Formula & Symmetry & Functional & Result & measured \\
\hline
chromium nitride (CrN) & P6$_{3}$/mmc, hexagonal & r²SCAN shifted to the HSE06 gap & refractive index for 589 nm light polarised normal to the c axis 3.82; refractive index n$_{c}$ at 589 nm 4.92 & CrN (Fm-3m): refractive index = 1.292 (film, at 193 nm) \\
barium lutetium fluoride (BaLuF$_{5}$) & C2/c, monoclinic & r²SCAN shifted to the HSE06 gap & principal refractive index at 589 nm (36° from a) 1.55; RI at 589 nm (39° from the c axis) 1.56; refractive index for 589 nm light polarised parallel to the b-axis 1.57 & - \\
cesium lithium zirconium sulfide (CsLiZrS$_{3}$) & Cmcm, orthorhombic & r²SCAN shifted to the HSE06 gap & a-axis refractive index at 589 nm 2.81; refractive index for 589 nm light polarised parallel to the b-axis 2.37; refractive index n$_{c}$ at 589 nm 2.72 & - \\
BaNi3FeO8 & C2/m & r²SCAN+U shifted to the HSE06 gap & refractive index at 589 nm approximately along c* 2.14; refractive index for 589 nm light polarised parallel to the b-axis 2.73; principal refractive index at 589 nm (5° from a) 2.74 & - \\
C$_{6}$H$_{8}$CoO$_{4}$ & P2/c, monoclinic & r²SCAN+rVV10 shifted to the HSE06 gap & principal refractive index at 589 nm (37° from a) 1.55; refractive index for 589 nm light polarised parallel to the b-axis 1.61; RI at 589 nm (36° from the c axis) 1.64 & - \\
rubidium thorium molybdenum oxide (Rb$_{4}$ThMo$_{4}$O$_{16}$) & C2/c, monoclinic & r²SCAN shifted to the HSE06 gap & a-axis refractive index at 589 nm 1.89; refractive index for 589 nm light polarised parallel to the b-axis 1.90; refractive index at 589 nm normal to the ab plane 1.91 & - \\
Cd(BF$_{4}$)Br & C2/m, monoclinic & r²SCAN+rVV10 shifted to the HSE06 gap & refractive index for 589 nm light polarised parallel to the b-axis 1.55; refractive index at 589 nm normal to the bc plane 1.65; refractive index n$_{c}$ at 589 nm 1.71 & - \\
lithium iron titanium oxide (Li$_{2}$FeTiO$_{4}$) & Cc, monoclinic & r²SCAN+U shifted to the HSE06 gap & principal refractive index at 589 nm (15° from a) 2.44; refractive index for 589 nm light polarised parallel to the b-axis 2.49; RI at 589 nm (15° from the c axis) 2.75 & - \\